compound	case	theory	remark	result
a-Al2O3 with an OH site density of 7.2 sites/nm²	reaction [C2H3O2]* + Mo(MeCp)(CO)2(NO) → [C2H3O2]Mo(MeCp)(CO)(NO)* + CO (Mo(MeCp)(CO)2(NO) = dicarbonyl(methylcyclopentadienyl)(nitrosyl)molybdenum) at a full inhibitor layer of acetic acid (bound by AcOH + OH* → C2H3O2* + H2O; 5.4 per nm²), less one molecule per cell,, A = 1.11 nm² per cell	r2SCAN+rVV10	an unconfirmed saddle; one patch of a glass that a learned potential made; the reference layer relaxed to a lower form; the slab has a lower form	Bader atomic charge of the O atom taking part in the reaction, at the transition state -1.26 e; Bader atomic charge of the Mo atom taking part in the reaction, at the transition state 1.58 e; Bader atomic charge of the C atom taking part in the reaction, at the transition state 0.98 e
a-SiO2 with an OH site density of 4.1 sites/nm²	reaction O-H* + MoCl5 → O-MoCl4* + HCl at a full inhibitor layer of pivalic acid (bound by tBuCOOH + OH* → C5H9O2* + H2O; 2.8 per nm²), less one molecule per cell,, A = 1.45 nm² per cell	r2SCAN+rVV10	one patch of a glass that a learned potential made; the slab has a lower form	Bader atomic charge of the O atom taking part in the reaction, at the transition state -1.39 e; Bader atomic charge of the H atom taking part in the reaction, at the transition state 0.51 e; Bader atomic charge of the Mo atom taking part in the reaction, at the transition state 2.20 e; Bader atomic charge of the Cl atom taking part in the reaction, at the transition state -0.47 e
a-HfO2 with an OH site density of 6.7 sites/nm²	reaction O-H* + Hf(NMe2)4 → O-Hf(NMe2)3* + HNMe2 (Hf(NMe2)4 = tetrakis(dimethylamido)hafnium) at a full inhibitor layer of trimethoxy(phenyl)silane (bound by SiPh(OMe)3 + H* → SiC8H11O2* + CH4O; 2.5 per nm²), less one molecule per cell,, A = 1.19 nm² per cell	r2SCAN+rVV10	a surface atom is drawn up, over an unknown barrier; an unconfirmed saddle; one patch of a glass that a learned potential made; the reference layer relaxed to a lower form	Bader atomic charge of the O atom taking part in the reaction, at the transition state -1.32 e; Bader atomic charge of the H atom taking part in the reaction, at the transition state 0.58 e; Bader atomic charge of the Hf atom taking part in the reaction, at the transition state 2.44 e; Bader atomic charge of the N atom taking part in the reaction, at the transition state -1.26 e